Simulation summary

orthorhombic PdAlF5 (Imma, #74), spin polarisation off by r²SCAN+rVV10 => volume 15.1 Å³/atom
tetragonal BiOI by r²SCAN+D3 => formation energy -1.08 eV/atom
B19 WIr (Pmma) by DFT-PBE => shear modulus 187 GPa, Young's modulus 472 GPa
hexagonal Sb2Te (P-3m1, #164) by DFT-PBE => formation energy -0.07 eV/atom
cubic RuPdP (F-43m, #216) by DFT (r2SCAN) => shear modulus 88 GPa, Young's modulus 234 GPa
orthorhombic KAuTe (Pmma, #51) by hybrid DFT (HSE06) => computed least direct gap 2.17 eV
hexagonal PtBe5 (P6_3mc, #186) by DFT (r2SCAN) => density 7.53 g/cm³, energy above competing phases 13 meV/atom, cohesive energy 4.58 eV/atom
Pt4Se3Cl2 (C2/c) by r²SCAN+rVV10 => net magnetic moment 0.00 μB/atom
orthorhombic Rb2CuCl4 (Cmce, #64) by DFT (r2SCAN) => largest atomic moment 0.58 μB, magnetisation 0.06 T, lead of parallel spins over the best other order 0.0 meV per magnetic atom
orthorhombic LiZn2InSe4 (Pmn2_1, #31) by DFT (r2SCAN) => density 4.84 g/cm³, energy above competing phases 8 meV/atom, cohesive energy 3.07 eV/atom
tetragonal BaLaMoO4 (I4mm, #107) by DFT (r2SCAN) => largest atomic moment 1.35 μB, magnetisation 0.00 T
layered alpha-LiAlO2 by derived from r²SCAN and from AFQMC on cohesion (with the RPA's size correction) => cohesive energy by AFQMC per volume 0.713 eV/Å³
orthorhombic TlNbO3 (Ima2, #46), share: 40 by HSE06 with 40% exact exchange => band gap by HSE06 with 40% exact exchange 2.09 eV
orthorhombic Ca2Fe2O5 (Pbam, #55) by r²SCAN+U => formation energy -2.41 eV/atom; vs measured: Ca2Fe2O5 (Pnma): formation enthalpy -2130.1 kJ/mol (298 K)
monoclinic Cr(OH)2F·H2O (P2_1, #4) by r²SCAN+U+rVV10 => net magnetic moment 0.00 μB/atom
CaCo4O5 (Pbcn) by r²SCANh => largest atomic moment 2.43 μB, magnetisation 0.00 T, lead of parallel spins over the best other order -49 meV per magnetic atom